Computed values

Task: estimate the r2SCAN result for an O atom (bonded to 2 In and 1 Ga; 2.65 Å from the defect) at an O vacancy holding one H (charge +1; as H on metal; the missing O was bonded to 3 In and 1 Ga; nearest metals In at 2.1 Å, Ga at 2.1 Å, In at 2.4 Å, In at 2.6 Å and In at 3.3 Å) in non-crystalline In-Ga oxide of metal composition In:Ga = 2:1 (remark: not checked against measurements; a learned potential made the glass; without the cell's charged background, about 0.2 eV higher per unit of positive charge; with the core hole its sign may differ).
Answer: initial-state O 1s binding-energy shift (relative to its element's mean in the defect-free film) -0.38 eV and initial-state O 1s binding-energy shift (relative to the same atom without the defect) -0.01 eV

Task: estimate the r2SCAN+rVV10 result for (Mg, Ta) co-doped anatase TiO2 (1 Mg_Ti + 2 Ta_Ti in 16 f.u.) (most stable configuration found, cell and ions fully relaxed, P-4m2 symmetry) (remark: not checked against measurements).
Answer: mean bond length of Ti 1.947 Å, shortest bond of Ti 1.856 Å, effective coordination number of Ti 5.9, largest displacement of Ti from its ideal site 0.07 Å, mean bond length of Mg 2.021 Å and shortest bond of Mg 1.984 Å

Q: What does HISS give for a La-site vacancy (VLa) in hexagonal La2O3 (N↑ − N↓ equivalent to 1 μB at q = 0 and 0 μB at q = -1, higher-lying local minimum at q = 0) (remark: the same atoms are lower as another defect; such barriers missed their lab check, and real ones can be far lower)?
A: The classical capture barrier from the configuration-coordinate curves (electron capture at charge 0) is 2.39 eV and the Marcus capture barrier (electron capture at charge 0) is 2.34 eV.

Q: What does r2SCAN give for interstitial C in beta-Si3N4 [P63/m] (net spin 1 μB at charge -3 and 0 μB at charge -4, in a metastable form at charge -3) (remark: one charge is never the lowest (negative U); the same atoms are lower as another defect; an unsure charge correction)?
A: The mass-weighted displacement ΔQ between the charge states (-3/-4) is 1.41 amu^½ Å and the largest displacement of an atom between the charge states (-3/-4) is 0.18 Å.

Task: estimate the ωB97M-V//PBE0-D3(BJ) result for the gas-phase reaction ZnEt2(PMe3) → ZnEt2 + PMe3 (remark: not checked against measurements).
Answer: bond dissociation enthalpy at 298 K 32.6 kJ/mol, Gibbs energy of reaction at 298 K and 1 bar -13 kJ/mol, Gibbs energy of reaction at 500 K and 1 bar -48 kJ/mol and Gibbs energy of reaction at 700 K and 1 bar -82 kJ/mol

Task: estimate the DD-PBE0 on HSE06 geometries result for the vacancy–F complex (V_Si–F_i) in diamond cubic Si [Fd-3m, cubic] (charge -1, spin 1, about C3v symmetry, nucleus: F with 1 Si at 1.63 Å, part of the defect, 2.82 Å from the atom with the most spin) (remark: rough, as it's sensitive to the k-mesh).
Answer: isotropic ¹⁹F hyperfine coupling a 0.05 MHz and axial ¹⁹F hyperfine coupling b (A∥ = a + 2b) -6.21 MHz

Task: estimate the rev-vdW-DF2 result for substitutional In at the Mo site 5.0 Å below the Si-terminated (112) surface of tetragonal MoSi2 (remark: this method missed its lab check on pure metals).
Answer: substitution energy (In taken from gaseous InH3 minus 3/2 H2, Mo returned to solid Mo) 2.38 eV

Task: estimate the RPBE on rescaled r2SCAN geometries result for a substrate-free layer, 3.03 nm thick, parallel to the (110) plane of Al3Sc [Pm-3m, cubic] (21-layer slab, Al-terminated on both sides) (remark: not checked against measurements).
Answer: excess energy over the bulk crystal (0 K, surplus atoms referred to Al metal) 0.082 eV/atom and excess energy per nominal surface area (0 K, surplus atoms referred to Al metal) 1.14 J/m²

Task: estimate the HSE06-D3(BJ)//r2SCAN+rVV10 result for the reaction (O)2HfCl2* + H2O → (O)2HfCl(OH)* + HCl (co-reactant's ligand exchange; following O-H* + HfCl4 → O-HfCl3* + HCl and then O-H* + O-HfCl3* → (O)2HfCl2* + HCl; the grafted Hf is bonded to two O and one OH of the surface) on OH-covered a-SiO2 with 4.1 OH nm⁻² (surface cell area 1.45 nm²) (remark: r2SCAN+rVV10 missed its lab check on barriers; no saddle was found; one patch of a glass that a learned potential made).
Answer: activation barrier (from the adsorbed state) 1.47 eV

Task: estimate the CCSD(T)//ωB97X-D3(BJ) result for the appearance of I⁺ from gaseous ZrI2 under electron impact (co-products: ZrI + 2 e⁻) (remark: not checked against measurements; includes a large, rough spin-orbit shift; a ground state's spin is unsure).
Answer: thermochemical threshold energy at 0 K 14.22 eV

Task: estimate the r2SCAN-D4/SMD//B3LYP-D4 result for acid attack by aqueous H3O⁺ on the silicon nitride model cluster Si(NH2)2F-NH2 with hydrolysis of its Si–N bond (1 M etchant, 3 more waters treated explicitly, associative channel) (remark: this method missed its lab check).
Answer: Gibbs energy of the reactant complex relative to the separated reactants (25 °C) -8.6 kJ/mol, Gibbs energy of the first transition state relative to the separated reactants (Si-O forms, 25 °C) 3.4 kJ/mol, Gibbs energy of the first intermediate relative to the separated reactants (adduct, 25 °C) -30.4 kJ/mol, Gibbs energy of the second intermediate relative to the separated reactants (adduct, 25 °C) -30.3 kJ/mol, Gibbs energy of the third intermediate relative to the separated reactants (adduct, 25 °C) -27.5 kJ/mol and Gibbs energy of the fourth intermediate relative to the separated reactants (adduct, 25 °C) -89.3 kJ/mol

Task: estimate the B2GP-PLYP-D3(BJ)//ωB97X-D3(BJ) result for the gas-phase dissociative ionization e⁻ + CHFBr2 → CFBr2 + H⁺ + 2 e⁻ (remark: this method's mean absolute error is over its lab check's limit).
Answer: thermochemical threshold energy at 0 K 17.59 eV